Within r2SCAN+rVV10, Br₄CeF₂Rb₂ (C2/m) is found to have an energy of formation of -2.49 eV per atom.
BGd₂Re₂Si₂ (C2/m) was studied in r²SCAN, where its energy of formation equals -0.63 eV per atom.
Within r²SCAN, C₃Hf₂Nb₄S₃ (C2/c) is found to have an energy of formation of -1.14 eV per atom.
Cs₂Cu₂P₆O₁₈·8H₂O (P1̄) was studied in r2SCAN+U, where its energy of formation equals -1.73 eV per atom.